Simulation summary

Calculations on neutral antisite Pt on the Ge sublattice (4-fold site) in La2Pt4AlGe3 (space group P-4m2, No. 115) (30-atom cell, from the pure elements) with r²SCAN+SOC (remark: doubtful: it includes the strain energy of another functional's geometry) yield a formation energy E_f of 0.90 eV.
Calculations on the (110) surface of Ru2RhPt (space group P4mm) (3.8 Å film) with r2SCAN yield a vacuum work function of 5.22 eV.
With r2SCAN, we obtain for PdFe2CoNi (space group P4mm) a calculated band gap of 0.00 eV.
Calculations on neutral H in an interstitial position in Ta3Mo5 (space group Im-3m, No. 229) (32-atom cell, Ta-rich) with PBEsol yield a formation energy E_f of 0.02 eV.
With r2SCAN, we obtain for Y3ZrRh4 (space group P4/mmm, No. 123) a near-Fermi-level density of states (DOS, window half-width ≈ 0.4 eV) of 0.551 states/eV per atom.
Calculations on Ca2PdPtAu2Al4 (space group Amm2) with r²SCAN-L yield an average volume per atom of 19.7 Å^3/atom.
With OFR2, we obtain for Ca3Zn2Si4 (space group C2/m, No. 12) a calculated band gap of 0.00 eV.
Calculations on HfPt2Pb (space group P4/mmm, No. 123) with rSCAN (remark: doubtful: it includes the strain energy of another functional's geometry) yield a Hf3Pb–Pt3Pb mixing energy (Pm-3m endmembers as reference) of -358.1 meV per atom.